DFT results

With MACE-MPA-0 (machine-learned potential), we obtain for hexagonal TiCuIn (P63/mmc) a Hill-averaged shear modulus GH of 49.21 GPa, an E_VRH of 126.4 GPa, a second-order elastic constant C11 of 189.3 GPa, a second-order elastic constant C12 of 82.68 GPa, a second-order elastic constant C13 of 57.22 GPa and a second-order elastic constant C33 of 130.7 GPa. With r2SCAN meta-GGA, we obtain for tetragonal BaSiClF5 (I4mm) an enthalpy of formation of -3.43 eV atom⁻¹. Calculations on L12 Ni3Sn (Pm-3m) with SOGGA11 yield an electronic density of states near the Fermi level (within about 0.4 eV) of 1.080 states/eV per atom. Calculations on tetragonal BaSrTa2N2S4 (I4mm) with DFT-LDA yield a calculated electronic band gap of 0.00 eV. With LAK, we obtain for tetragonal Cs5AuO2Te (P4/mmm) a calculated electronic band gap of 1.00 eV. Calculations on Ga6N2P3As (P3m1) (+3% biaxial strain in the (0001) plane) with r2SCAN meta-GGA yield a volume of 18.4 Å³/atom. Calculations on Ba2S3 (P-1) with RPA@r2SCAN (remark: doubtful: it includes the strain energy of another functional's geometry) yield an enthalpy of formation of -1.93 eV atom⁻¹. With r2SCAN+D3(BJ), we obtain for In4Se2S (R-3m) (at 1.5 GPa) an electronic density of states near the Fermi level (within about 0.2 eV) of 0.396 states/eV per atom. Calculations on orthorhombic CaInAuAl (Cmc21) with PET-OMat-S (machine-learned potential) yield a bulk modulus K of 58 GPa. Calculations on cubic NbMn4Mg (F-43m) with r2SCAN meta-GGA yield a volume of 16.8 Å³/atom. With N12, we obtain for tetragonal ZnSc2InN (P4/mmm) (using the MgSc2InN cell parameters) a calculated electronic band gap of 0.00 eV. Calculations on α-TiPt (+2.25% [100]/[010] shear strain) with HSE06 hybrid DFT yield an electronic density of states near the Fermi level (within about 0.2 eV) of 0.661 states/eV per atom, a mean carrier speed at the Fermi energy of 4.403 10⁵ m/s, a strain energy per atom of 1.813 meV per atom and a tangential stress of 1.679 GPa.